[vdW-DF-C09] YNiCuZn (R3m): average volume per atom = 16.3 Å^3/atom
[DFT-r2SCAN] InNi2Ga (P4/mmm): average volume per atom = 13.5 Å^3/atom
[DFT-r2SCAN] Cu2In2SO3 (Cm) (remark: doubtful: the cells may differ in a second way, such as a distortion that only some of them made, so their differences needn't come from the stated change): average volume per atom = 14.7 Å^3/atom
[DFT-PBEsol] Mg2C3 (C2/m): average volume per atom = 10.8 Å^3/atom